HSE06 run on ZrSiO4 (I41/amd), B on O's site, with the pure elements as reservoirs (remark: not checked against measurements) finished: defect formation energy at the valence band maximum (q = -2) = 19.43 eV, defect formation energy at the valence band maximum (q = -3) = 25.26 eV
r2SCAN with HSE06 band edges run on cubic La2O3 (Ia-3, #206), Cl-on-O substitution (Cl_O), best-case growth conditions for incorporation, μ_Cl = -4.39 eV and μ_O = -6.12 eV with the elemental standard states as zero (remark: not converged with the cell's size; not checked against measurements) finished: defect formation energy at the valence band maximum (q = +1) = -2.57 eV, formation energy with the Fermi level at midgap = -0.11 eV
HSE06 run on polar orthorhombic ZrO2, Si in an interstitial position (Si_i), Δμi = 0 for all elements, relative to the elemental phases (remark: a lower state may be missing; not checked against measurements) finished: defect formation energy at the valence band maximum (q = -2) = 15.50 eV, defect formation energy at the valence band maximum (q = -4) = 25.42 eV
r2SCAN with HSE06 band edges run on ordered Ga0.75Al0.25P (P-43m, #215), Si-on-P substitution (Si_P), alloy with ordered site occupancies, growth conditions best suited to forming the defect, μ_Si − μ_Si(elemental) = 0 eV, μ_P − μ_P(elemental) = -1.05 eV (remark: the defect may not keep this charge in a larger cell; not checked against measurements) finished: defect formation energy at the valence band maximum (q = +1) = 1.91 eV
r2SCAN with HSE06 band edges run on luzonite Ga0.75Al0.25As, Ru in an interstitial position (Ru_i), chemically ordered alloy, growth conditions giving the lowest formation energy, Δμ(Ru) = -0.6 eV with respect to elemental Ru (remark: a lower state may be missing; an unsure finite-size correction; not checked against measurements) finished: defect formation energy at the valence band maximum (q = +3) = 3.07 eV
r2SCAN with HSE06 band edges run on ordered Mg0.25Zn0.75Se (P-43m, #215), C-on-Se substitution (C_Se), alloy with ordered site occupancies, growth conditions best suited to forming the defect, μ_C − μ_C(elemental) = 0 eV, μ_Se − μ_Se(elemental) = -1.7 eV (remark: not checked against measurements) finished: defect formation energy at the valence band maximum (q = +3) = 3.82 eV, defect formation energy at the valence band maximum (q = +2) = 3.97 eV, defect formation energy at the valence band maximum (q = +1) = 4.09 eV, defect formation energy at the valence band maximum (q = 0) = 4.52 eV, defect formation energy at the valence band maximum (q = -1) = 5.21 eV, defect formation energy at the valence band maximum (q = -2) = 7.16 eV
r2SCAN with HSE06 band edges run on inverse spinel SnZn2O4 (P4122, #91), Ti-on-Zn substitution (Ti_Zn), 4a site, 6-fold coordinated by O, average neighbour distance 2.13 Å, at the chemical potentials giving the lowest formation energy, μ_Ti = -4.46 eV and μ_Zn = -0.48 eV referenced to the elements (remark: not checked against measurements) finished: defect formation energy at the valence band maximum (q = +2) = -4.97 eV, formation energy with the Fermi level at midgap = -1.70 eV
HSE06 run on ordered In0.25Al0.75As (P-43m, #215), Si in an interstitial position (Si_i), atomically ordered alloy, each species in equilibrium with its pure elemental phase (remark: a lower state may be missing; the guest may have taken a host atom's site; not checked against measurements) finished: defect formation energy at the valence band maximum (q = +4) = 1.19 eV
r2SCAN with HSE06 band edges run on rhombohedral TiBaO3, Ru-on-Ti substitution (Ru_Ti), best-case growth conditions for incorporation, μ_Ru = -1.97 eV and μ_Ti = -8.74 eV with the elemental standard states as zero (remark: not checked against measurements) finished: defect formation energy at the valence band maximum (q = +4) = -4.18 eV, defect formation energy at the valence band maximum (q = +3) = -3.71 eV, defect formation energy at the valence band maximum (q = +2) = -3.01 eV, defect formation energy at the valence band maximum (q = +1) = -2.10 eV, defect formation energy at the valence band maximum (q = 0) = 0.10 eV, defect formation energy at the valence band maximum (q = -1) = 2.59 eV
r2SCAN+rVV10 with HSE06 band edges run on galena (PbS), Ge-on-Pb substitution (Ge_Pb), best-case growth conditions for incorporation, μ_Ge = 0 eV and μ_Pb = -0.63 eV with the elemental standard states as zero (remark: not checked against measurements) finished: defect formation energy at the valence band maximum (q = 0) = 0.54 eV, formation energy with the Fermi level at midgap = 0.54 eV
r2SCAN with HSE06 band edges run on ordered Ga0.25Al0.75P (P-43m, #215), Gd-on-Ga substitution (Gd_Ga), alloy with ordered site occupancies, growth conditions best suited to forming the defect, μ_Gd − μ_Gd(elemental) = -2.64 eV, μ_Ga − μ_Ga(elemental) = 0 eV (remark: not converged with the cell's size; the defect may not keep this charge in a larger cell; the guest's 4f shell is frozen; not checked against measurements) finished: defect formation energy at the valence band maximum (q = +1) = 2.69 eV
r2SCAN+rVV10 with HSE06 band edges run on BiSbTe3 (P2/m), W on Sb's site, an ordered alloy, in the growth that favours it most, with chemical potentials relative to the elements of 0 eV for W and -0.08 eV for Sb (remark: an unsure finite-size correction; a lower state may be missing; not checked against measurements) finished: defect formation energy at the valence band maximum (q = -1) = 2.93 eV